AlGaAs2(110)–RuO2 interface
functional: r²SCAN with HSE06 band edges
remark: this method failed a lab check: a barrier's change between two contacts on one III–V crystal; this method failed a lab check: a barrier's change between two nitrides or other such compounds on Si or Ge
electron barrier: 1.27 eV
hole barrier: 0.473 eV

t-HfO2(001)/zinc-blende BN(100), fit 2
functional: r²SCAN+rVV10
work of separation: 5.19 J/m²
shortest distance across: 1.52 Å
interface dipole: -3.12 eV

In0.5625Ga0.4375As/In0.375Al0.4375Ga0.1875As0.0625P0.9375 on In0.25Al0.75As(001)
functional: HSE06 with spin–orbit coupling
electron barrier from the first layer into the second: 0.581 eV
hole barrier from the first layer into the second: 0.651 eV
calculated first layer's gap: 0.644 eV
calculated second layer's gap: 1.88 eV

P4/nmm SnO(001) on Pnma CaTiO3(010)
functional: r²SCAN+rVV10 with HSE06 band edges
valence offset (film less substrate): 2.48 eV
conduction offset (film less substrate): -1.21 eV

cubic Rb2O(100)/cubic MgSe(100)
functional: r²SCAN+rVV10
work of separation: 0.240 J/m²
shortest distance across: 3.48 Å
interface dipole: -1.15 eV

Fm-3m Al(110) on Fm-3m Ba2MgWO6(110), fit 3
functional: r²SCAN+rVV10 with HSE06 band edges
remark: this method failed a lab check: a barrier's change between two metals on one substrate
electron barrier: 0.245 eV
hole barrier: 4.04 eV

MoTeSe on Mo0.5W0.5S2
functional: r²SCAN+rVV10 with HSE06 band edges
electron barrier from the lower sheet into the upper: -0.158 eV

ZnS(001)–Fe interface
functional: r²SCAN with HSE06 band edges
remark: this method failed a lab check: a barrier's change between two contacts on one III–V crystal; this method failed a lab check: a barrier's change between two nitrides or other such compounds on Si or Ge
electron barrier: 1.71 eV
hole barrier: 1.65 eV

Lu5Ga3 (P6_3/mcm), spin-unpolarized
functional: r2SCAN meta-GGA
formation energy: -0.55 eV per atom

cubic spinel ZnAl2S4(100)/monoclinic BiVO4(010)
functional: r²SCAN+rVV10
work of separation: 1.14 J/m²
shortest distance across: 1.85 Å
interface dipole: 1.29 eV

cubic LaZn(110)/MgCu2-type YPt2(110)
functional: r²SCAN+rVV10
work of separation: 2.93 J/m²
shortest distance across: 2.49 Å
contact potential: -1.22 eV

Si0.625Ge0.28125Sn0.09375–Si0.65625Ge0.25Sn0.09375 heterointerface, strained to Ge (001)
functional: HSE06 with spin–orbit coupling
electron barrier from the first layer into the second: -0.0394 eV
hole barrier from the first layer into the second: -0.0271 eV
calculated first layer's gap: 0.731 eV
calculated second layer's gap: 0.665 eV